- BaCa2Bi2 in P-3m1: PET-OMat-S (machine-learned potential) formation energy -0.89 eV per atom
- FeTaO2Se2 in Cmmm: LDA (remark: not the ground state; doubtful: it includes the strain energy of another functional's geometry) formation energy -1.38 eV per atom
- SnGe in P3m1: r²SCAN formation energy 0.09 eV per atom
- CsTi3VO9 in Pmn21: PBE+U formation energy -3.06 eV per atom
- cubic SrSnO3: r²SCAN (remark: doubtful: it includes the strain energy of another functional's geometry) formation energy -2.47 eV per atom
- CoPtNi2 in Pmmm: GGA-PBEsol formation energy -0.03 eV per atom
- TiIrNi2Si4 in Pm: SevenNet-l3i5 (machine-learned potential) formation energy -0.49 eV per atom
- Sr2GdAu5S6 in C2/m: PBE+U formation energy -1.07 eV per atom